Calculated properties

At the DFT (r2SCAN) level, orthorhombic Na2La2CuB3O9 [Amm2] shows a density of 4.40 g/cm³, an energy above competing phases of 84 meV/atom and a cohesive energy of 6.08 eV/atom.
At the DFT (r2SCAN) level, Li4B4C4H [Cm] shows a density of 2.10 g/cm³ and a cohesive energy of 5.24 eV/atom.
According to DFT (PBEsol), a (20-21)-oriented surface of trigonal Ta6CN2 [P-31m] has a surface energy of 3.24 J/m².
At the the study of doping limits (r²SCAN+rVV10, against HSE06's band edges) level, rhombohedral ordered Ge0.25Si0.75 [R-3m] shows a n-type doping limit below the conduction-band bottom of -0.88 eV.
According to DFT (r2SCAN), monoclinic EuSiN2 [P2_1/c] has a volume of 13.5 Å³ per atom.
At the DFT (r2SCAN) level, tetragonal HgTa2Hf [P4/nmm] shows a magnetic moment of 0.00 μB per atom.
At the DFT (r2SCAN) level, a (0001)-oriented surface of trigonal Hf9Si8N16 [P-31m] (remark: on the second side of (0001), O next to Si, H to N) shows an energy of H2O's fragments side by side in r2SCAN of -0.87 eV.
At the DFT (r2SCAN) level, orthorhombic GaTeI [Pbca] shows a bulk modulus of 11 GPa.
At the the study of a defect (r²SCAN, against HSE06's band edges) level, interstitial H in Li2TaNbO4 [P-6m2] shows a defect's formation energy in mid-gap, under the growth that favours it of 2.38 eV.
At the DFT (r2SCAN) level, portlandite calcium hydroxide shows a formation energy of -2.02 eV per atom. As measured, Ca(OH)2 (P-3m1) has a formation enthalpy of -235.5 kcal/mol (CdI2 type, 298 K).
According to r²SCAN+rVV10, BaLa11 [P-3m1] has a volume of 38.6 Å³ per atom.
According to DFT (r2SCAN), a (310)-oriented surface of cubic ordered Ge0.875Si0.125 [P-43m] has a surface energy of 1.22 J/m².